Simulation summary

1. tetragonal AgGaTe2 (I-42d), Sn dopant on a Ga site, on 1 of 8 sublattice sites: PET-OMat-S+D3(BJ) (machine-learned potential) substitution energy E_sub 0.8 eV
2. trigonal Se4SnTi (P3m1), Ga dopant on a Sn site, on 1 of 4 sublattice sites: vdW-DF-cx (remark: doubtful: it includes the strain energy of another functional's geometry) substitution energy E_sub 0.1 eV
3. orthorhombic H4O3Sr (Pmc21), Y dopant on a Sr site, on 1 of 4 sublattice sites: LDA substitution energy E_sub 1.0 eV
4. trigonal GeN6Si2Zn3 (P31m), Al dopant on a Si site, on 1 of 6 sublattice sites: r²SCAN substitution energy E_sub -0.7 eV
5. Co3PdGeSi3 (R3), Sb substituting for Ge, 1 in 4: AM05 (remark: doubtful: it includes the strain energy of another functional's geometry) substitution energy E_sub 1.5 eV
6. tetragonal Al5Ta3 (P4/mmm), Zn dopant on an Al site (next to 8 Al and 4 Ta), on 1 of 20 sublattice sites: PBE (remark: doubtful: it includes the strain energy of another functional's geometry) substitution energy E_sub 0.1 eV
7. trigonal ordered W0.5Mo0.5STe (P3m1), As dopant on a S site (next to 3 Mo), on 1 of 8 sublattice sites: LDA (remark: doubtful: it includes the strain energy of another functional's geometry) substitution energy E_sub 1.7 eV
8. tetragonal ordered Ga0.5Al0.5Sb (P-4m2), Zn dopant on a Ga site, on 1 of 8 sublattice sites: BLYP (remark: doubtful: it includes the strain energy of another functional's geometry) substitution energy E_sub 0.5 eV
9. monoclinic GeHfO8Zr2 (Pm), Ga dopant on a Zr site (site 1 of 2), on 1 of 4 sublattice sites: MACE-MPA-0 (machine-learned potential) (remark: doubtful) substitution energy E_sub 5.9 eV
10. trigonal NbS3TeW (P3m1), Ta dopant on a Nb site, on 1 of 4 sublattice sites: PBE+D3(BJ) substitution energy E_sub 0.2 eV
11. 2H-CSi, B dopant on a C site, on 1 of 18 sublattice sites: r²SCAN substitution energy E_sub 2.6 eV
12. cubic ordered LaSe0.75S0.25 (Pm-3m), Cl dopant on a S site, on 1 of 4 sublattice sites: MACE-MPA-0 (machine-learned potential) substitution energy E_sub 0.8 eV